Computed values

Calculations on a C atom (in a molecule with no bond to the surface; bonded to 2 H, N and C; one of 2 alike) of intact adsorbed HNEt2 on a-SiO₂ with OH coverage of 4.1 nm⁻² (θ = 0.69 nm⁻²) with r²SCAN+rVV10 (remark: one small patch, and a learned potential made the glass; the surface is metastable, as it has a lower form; at best metastable, as a reacted form is lower) yield a r(C-H) of 1.09 angstrom, a r(C-N) of 1.48 angstrom, a C–C bond length of 1.52 angstrom and a z − z(top heavy atom of the adsorbate-free surface) of -0.5 angstrom.
With r²SCAN+rVV10, we obtain for a C atom (bonded to 3 H and C) of intact adsorbed AlH3(NEtMe2) on hydroxylated α-Al2O3(0001), with 15.3 bridging OH per nm² (coverage 0.73 per nm²) a r(C-H) of 1.09 angstrom, a C–C bond length of 1.52 angstrom and a z − z(top heavy atom of the adsorbate-free surface) of 4.1 angstrom.
With r²SCAN+rVV10, we obtain for a C atom (bonded to 2 H, C and S) of intact adsorbed EtSH on bare (10-10)-oriented β-Si₃N₄ surface (θ = 0.76 nm⁻²) a r(C-H) of 1.09 angstrom, a C–C bond length of 1.51 angstrom, a r(C-S) of 1.86 angstrom and a z − z(top heavy atom of the adsorbate-free surface) of 2.8 angstrom.